When NpBaLiN3 (Cmcm) is calculated with r2SCAN shifted to the HSE06 gap, the calculated offset of the absorption onset above the band gap is 0.31 eV, the absorption threshold for vertical transitions at α = 10 μm⁻¹ is 3.11 eV, the direct-transition absorption coefficient α(589 nm) is 0.00 per μm and the limiting efficiency of a 0.5-micrometre-thick solar cell based on the direct absorption spectrum is 7.9 %.